We ran PET-OMat-S (machine-learned potential) on Mo2 N2 Ru1 Si1 (P4mm, no. 99) and found that its elastic constant C44 is 36.82 GPa, its Poisson's ratio (Hill average) is 0.345, its longitudinal speed of sound in a polycrystal is 6.702 km/s, its transverse speed of sound in a polycrystal is 3.257 km/s and its elastic Debye temperature is 482.7 K.
We ran MACE-MPA-0 (machine-learned potential) on Fe2 Gd2 O3 Se2 (I4/mmm, no. 139) and found that its elastic constant C44 is 25.27 GPa, its Poisson's ratio (Hill average) is 0.308, its longitudinal speed of sound in a polycrystal is 4.415 km/s, its transverse speed of sound in a polycrystal is 2.325 km/s and its elastic Debye temperature is 300.1 K.